Computed values

Compound & System & Functional & Remark & Result \\
\hline
bare copper(111) & reaction [C2H5O]* + Hf(MeCp)2Me(OMe) → Me* + [C2H5O]Hf(MeCp)2(OMe) (Hf(MeCp)2Me(OMe) = methoxo(methyl)bis(methylcyclopentadienyl)hafnium) at a full inhibitor layer of ethanol (bound by EtOH → C2H5O* + ½ H2; 4.7 per nm²), A = 1.48 nm², P = 10 Pa & transition-state theory on optB88-vdW//r²SCAN+rVV10 & not checked against measurements; the separated products may be too high; with estimated vibrations & Arrhenius activation energy of desorption of the gaseous product (250 °C) 1.09 eV; log10 of the rate constant of desorption of the gaseous product in s⁻¹ (250 °C) 8.4 \\
the reaction SiHN(CH3)2* → SiN(CH3)2* + H* on Si-terminated Mo5Si3(110) & - & rev-vdW-DF2 & - & Si-H distance in the transition state (breaking bond) 2.96 Å; magnitude of the transition state's imaginary frequency (rigid slab) 598 cm-1; net Bader charge on the adsorbate in the transition state -0.48 e; zero-point correction to the forward barrier -0.06 eV \\
aqueous reaction Si(NH2)(OH)2-NHSiH3 + HF + H3O⁺ (Si–N cleavage, silicon nitride cluster model) & explicit solvation by 3 extra waters, 1 molar etchant in preassociated form, associative channel & ωB97M-V/C-PCM//B3LYP-D4 & this method missed its lab check; the change with temperature is unreliable; probably overstates the barrier, as another protonated group would leave first; rough, as its top isn't a saddle; ωB97M-V's Si-N barriers are far below those from measured etch rates & log10 of the Eyring rate per bond in s⁻¹ (80 °C, 1 mol/L of preassociated etchant) 9.9 \\
gas-phase reaction GeMe3(NC4H8) → GeMe3 + NC4H8 & NC4H8: pyrrolidino & a collision-limit estimate on r²SCAN-D4//PBE0-D3(BJ) & not checked against measurements & log10 of an upper bound on the high-pressure rate constant in s⁻¹ (200 °C) -11.5; log10 of an upper bound on the high-pressure rate constant in s⁻¹ (300 °C) -6.0; log10 of an upper bound on the high-pressure rate constant in s⁻¹ (400 °C) -2.2 \\
layered hexagonal AlN alloyed with Mg and Hf (8.33% and 8.33% of the cation sublattice, respectively), flat layers imposed & relaxed lattice parameters and positions (zero stress), one Al40Mg4Hf4N48 SQS, no configurational averaging & r²SCAN+rVV10 & - & effective coordination number of N 4.6; mean bond length of N 1.971 Å \\
bare WC(0001), ending in W & reaction SiMe3(NMe2) → C5H14NSi* + H* (by C-H scission; SiMe3(NMe2) = (dimethylamino)trimethylsilane), supercell area of 0.88 nm² & RPBE//r²SCAN+rVV10 & r2SCAN+rVV10 missed its lab check on barriers; a lower, reacted state exists & activation barrier (from the adsorbed state) 0.54 eV \\
wurtzite Al0.75Sc0.25N doped with 8.33% Y on the cation sites & (0001) film, equibiaxial strain 0%, one SQS realization, cell contents Al32Sc12Y4N48 & PBEsol & the same calculation in r2SCAN+rVV10 missed its lab check & optical permittivity perpendicular to c 5.49; optical permittivity along c 5.74 \\
6-cation-layer free-standing (001) slab of C2/m θ-Al2O3 & hkl for a 11.8 × 2.9 × 5.6 Å cell, 2×1 in-plane cell, +2 H2O per face per 34 Å² & LDA on r²SCAN+rVV10 geometries & not checked against measurements & energy relative to the bulk α (corundum, R-3c) phase and free H2O at 0 K 50.0 meV per cation; energy of the crystal that it was cut from relative to the bulk α (corundum, R-3c) phase 127.8 meV per cation \\
H/Si(100)-(2×1) at one H per dimer atom & acetylacetone (enol) adsorbed, supercell area of 1.18 nm² & ωB97M-V//r²SCAN+rVV10 & not checked against measurements & molecular adsorption energy (negative if bound) -0.54 eV \\
wurtzite GaN with Zn on 33.3% of the cation sites and Nb on 16.7% of the cation sites & stress-free, one quasi-random Ga24Zn16Nb8N48 cell & HSE06 & this method missed its lab check & theoretical band gap (counting any defect levels) 2.00 eV \\
Mg_Al substitutional defect in an Ru(0001)/amorphous Al2O3/Ru(0001) metal-insulator-metal stack & mixed O/Ru site (3 O, 2 Ru), 2.4 Å from the electrode's outermost plane at interface 1, 10.5×10¹³ cm⁻² & HSE06 & one site in one model; run without spin & number of Bader electrons that the electrode gains from the defect -0.39; Bader charge of the Mg atom 1.68 e \\
dissociation of adsorbed CH2NH2 into adsorbed CH2NH and H on the Al/Sc-terminated Al3Sc(111) surface & - & r²SCAN+rVV10//rev-vdW-DF2 & the same calculation in rev-vdW-DF2 missed its lab check & activation barrier from the adsorbed reactant 1.08 eV \\